First-principles data

According to a mean-field microkinetic model on optB88-vdW//rev-vdW-DF2 (worse than guessing on published processes), thermal ALD of Mo on Mo(110) from MoOCl3, then H2 (doses: 10 Pa for 2 s then 100 Pa for 10 s, with 5 s purges) (remark: this model missed its lab check; saturation is unsure, as dense layers rebuild the surface; self-limited growth; growth that counts as self-limited may still rise with the dose) has a net Mo growth per cycle at 400 °C of 0.39 atoms/nm².